Compound; Space group; Case; Theory; Remark; Result; observed
Ga3Se2S; P3m1; at 4 GPa; PET-MAD-S 1.6+D3(BJ) (machine-learned potential); -; volume 21.3 Å³ per atom; -
orthorhombic Zr3SiO; #63; -; r2SCAN; -; volume 16.5 Å³ per atom; -
orthorhombic calcium pentafluoroaluminate (CaAlF5); #71; -; r2SCAN; doubtful; hole mass (harmonic mean over directions) 7.302 m_e; -
trigonal AlInP2; #156; -; PBEsol; -; theoretical band gap 1.37 eV; Al0.5In0.5P (alloy, F-43m): smallest direct gap = 2.61 eV (film, 6e+17 carriers per cm³, p-type cladding layer in laser structure, photoreflectance)
MgSc2Ru; P4/mmm; -; vdW-DF3-opt2; -; energy of formation -0.40 eV per atom; -
monoclinic Ga2HfF8; #12; -; evGW@r2SCAN; -; theoretical band gap 8.34 eV; -
rhombohedral Nb4V9; #166; -; PET-OMat-S (machine-learned potential); without LO-TO splitting; top optical phonon 339 cm⁻¹; -
BaCaAg2Te2F2; P4mm; -; PBEsol; -; theoretical band gap 1.30 eV; -
Ba2NiZn3Si2; P3m1; -; r2SCAN+rVV10; -; density of states within about 0.2 eV of the Fermi level 0.414 states/eV per atom; -
cubic tungsten phosphide (WP); #225; -; MS1; -; "density of states within about 0.2 eV of the Fermi level 0.998 states/eV per atom; mean Fermi velocity 5.843 10⁵ m/s; energy relative to the Pnma structure 885.6 meV/atom"; -
tetragonal In3Y6O2; #139; biaxial ε∥ = +2.4%, (001) plane; MS-PBEl; -; density of states within about 0.4 eV of the Fermi level 0.472 states/eV per atom; -
β-nickel monoaluminide; -; -; PBEsol; without LO-TO splitting; top optical phonon 303 cm⁻¹; -